1. dimerized Si(100) (2×1) with a single H chemisorbed on every dimer atom, one impact of a neutral 50 eV Ar atom, incident at 55° from the normal, on a line that passes 1.07 Å from H 1.4 Å above the top and 1.85 Å from Si at the top, slab at 0 K, depths below the host's highest atom, negative above it: r2SCAN molecular dynamics (remark: one trajectory, not a mean) instantaneous projectile kinetic energy (t = 27.7 fs) 39.96 eV, instantaneous projectile kinetic energy (t = 32.4 fs) 34.92 eV, instantaneous projectile kinetic energy (t = 41 fs) 17.41 eV, instantaneous projectile kinetic energy (t = 53.2 fs) 10.14 eV, instantaneous projectile kinetic energy (t = 96.1 fs) 5.03 eV, instantaneous projectile kinetic energy (t = 134.6 fs) 4.58 eV
2. one-layer-thick 2D WS2, one impact of a neutral 25 eV Ar atom, incidence angle 0°, b = 1.08 Å from the topmost S and b = 1.12 Å from W 1.6 Å below the top, T_slab = 0 K, depth below the uppermost host atom, negative above: r2SCAN molecular dynamics (remark: one trajectory, not a mean) instantaneous projectile kinetic energy (t = 1.2 fs) 25.02 eV, instantaneous projectile kinetic energy (t = 7.1 fs) 24.92 eV, instantaneous projectile kinetic energy (t = 13 fs) 24.06 eV, instantaneous projectile kinetic energy (t = 19.2 fs) 20.17 eV, instantaneous projectile kinetic energy (t = 26.5 fs) 11.52 eV, instantaneous projectile kinetic energy (t = 39.2 fs) 3.14 eV
3. α-cristobalite SiO2(101) surface carrying 4.9 OCH3 per nm², one impact of a neutral 25 eV Ar atom, incidence along the normal, b = 1.24 Å to H at height 1.9 Å above the top and b = 1.33 Å to C at height 0.8 Å above the top, aimed 0.1 Å from the highest Si atom, slab at 0 K, depths referenced to the host's highest atom, positive below, negative above: r2SCAN molecular dynamics (remark: the total energy wasn't well conserved; one trajectory, not a mean) instantaneous projectile kinetic energy (t = 1.2 fs) 25.01 eV, instantaneous projectile kinetic energy (t = 7.1 fs) 24.93 eV, instantaneous projectile kinetic energy (t = 13 fs) 24.40 eV, instantaneous projectile kinetic energy (t = 19 fs) 22.60 eV, instantaneous projectile kinetic energy (t = 25.2 fs) 19.37 eV, instantaneous projectile kinetic energy (t = 33 fs) 12.45 eV
4. fluorinated monoclinic HfO2(-111) surface with 18.3 F atoms per nm², one impact of a neutral 50 eV Ar atom, perpendicular incidence, target point 0.1 Å from the highest Hf, line 0.54 Å from F lying 1.8 Å above the top and 0.10 Å from Hf lying at the top, substrate at 0 K, depth zero at the host's highest atom and negative above it: r2SCAN molecular dynamics (remark: the total energy wasn't well conserved; one trajectory, not a mean) instantaneous projectile kinetic energy (t = 0.8 fs) 50.01 eV, instantaneous projectile kinetic energy (t = 5 fs) 49.85 eV, instantaneous projectile kinetic energy (t = 9.2 fs) 47.97 eV, instantaneous projectile kinetic energy (t = 13.7 fs) 36.22 eV, instantaneous projectile kinetic energy (t = 16.8 fs) 23.25 eV, instantaneous projectile kinetic energy (t = 20.1 fs) 16.27 eV
5. initially bare W(110), after adding 14.2 O per nm², one impact of a neutral 15 eV Ar atom, incident along the normal, on a line that passes 1.43 Å from O 1.2 Å above the top and 1.75 Å from O 1.2 Å above the top, slab at 0 K, depths below the host's highest atom, negative above it: r2SCAN molecular dynamics (remark: one trajectory, not a mean) instantaneous projectile kinetic energy (t = 64.6 fs) 4.67 eV, instantaneous projectile kinetic energy (t = 77.4 fs) 5.97 eV, instantaneous projectile kinetic energy (t = 89.4 fs) 6.20 eV, instantaneous projectile kinetic energy (t = 101.3 fs) 6.23 eV, instantaneous projectile kinetic energy (t = 113.1 fs) 6.22 eV